Simulation summary

Q: What does PET-OMat-S (machine-learned potential) give for Mn2CO (R-3m)?
A: The bulk modulus is 112 GPa.

Q: What does DFT-PBE give for ordered In0.6Ga0.2Al0.2Sb (Cm)?
A: The bulk modulus is 40 GPa.